Simulation summary

formula  symmetry  case  functional  remark  density of states within about 0.2 eV of the Fermi level [states/eV per atom]
CeFeGe2  Cmcm  on the lattice of CeFeSi2  HSE06  doubtful: the k-mesh, or the interpolation on it, may be too coarse  0.597
Pt₄Te  P4̄2₁c  -  PBEsol  doubtful: the average over energy may be far from the value at the Fermi level itself, and can even change the other way  0.516